formula; symmetry; system; method; remark; net magnetic moment [μB/atom]; experiment
Cs4IrS4; C2/m; +3% uniaxial strain along [100]; GGA-PBEsol; not the ground state; 0.33; -
Mn2Co3Sn; Cmmm; -; optPBE-vdW; -; 1.50; -
Ba6Mo3O14; P3; -; GGA-PBEsol; -; 0.09; -
Nb2Co7; C2/m; -; r²SCAN; -; 0.99; -
VNbMoMn; P42/mmc; on the lattice of VWMoMn; r²SCAN; doubtful; 0.14; -
Sc2Co3Al; P63/mmc; on the lattice of Sc2Co3In; r²SCAN; -; 0.65; -
Mn3Sn; Pm-3n; -; mTASK; not the ground state; 3.10; -
Ba5Mn5O13; P4/m; -; r²SCAN; -; 0.83; -
CsKVF2Br4; I-4m2; on the lattice of CsRbVF2Br4; r²SCAN; -; 0.11; -
Cr2Pt2AgAu3; Fmmm; -; LDA; -; 1.02; -
TiCo4Ga3; Pmmm; on the lattice of MnCo4Ga3; GGA-PBEsol; -; 0.08; -
Hf3Zr2MnGaSb2; Amm2; spins ferromagnetic; GGA-PBEsol; -; 0.36; -
trirutile Ta2VO6; -; +3% biaxial strain in the (001) plane; WC; not the ground state; 0.33; -
Eu2Zn6Ge3; P-62m; -; PBE+U; -; 1.29; -
Fe5Co2Ni; Cmm2; -2% uniaxial strain along [100]; GGA-PBEsol; -; 2.00; -
AgCrTeF2; P4/mmm; spins 120° spiral; HSE; -; 0.00; -
Mn2CuC; R-3m; -; mBEEF; -; 1.39; -
MnCoGe; P63/mmc; -2.25% uniaxial strain along [11-20]; GGA-PBEsol; -; 0.93; unstrained MnCoGe (Ni2In type, P63/mmc): saturation moment per atom = 0.92 μB (approximate)
V3Se4Te2; P3m1; -; rev-vdW-DF2; -; 0.29; -
Co2B; Pnma; -; GGA-PBEsol; -; 0.44; Co2B (Al2Cu type, I4/mcm): saturation moment per atom = 0.507 μB (bulk magnetic measurements)
Mn2CoMg; F-43m; -; r2SCAN+rVV10; not the ground state; 2.16; -
Ag4Co; Ibam; -; optB88-vdW; -; 0.31; -
PrLuSe3; Cmcm; -; GGA-PBEsol; -; 0.40; -
TaRuFe2; P4/mmm; -; revTPSS; -; 0.70; -
C14H24N2NiO15P4; C2/c; at 0.5 GPa; r²SCAN; -; 0.03; -
CoNi2Cu3Al6; Pm; +1.5% biaxial strain in the (001) plane; HSE; -; 0.09; -
FePO4; C2; -; mBEEF; -; 0.00; -
RuFeP2; P21/m; +1% biaxial strain in the (001) plane, other dimensions held; GGA-PBEsol; -; 0.07; -
Ca2MnMoO6; I4/m; -; AM05+SOC; doubtful; 0.19; -
MnNi5Ga4; P4/mmm; on the lattice of MnNi5Al4; GGA-PBEsol; -; 0.41; -
MnZn; P4/mmm; -; vdW-DF-cx; doubtful; 1.41; -
Heusler NbCo2Al; Fm-3m; -; LAK; -; 0.50; saturation moment per atom = 0.338 μB (at 4.2 or 5 K)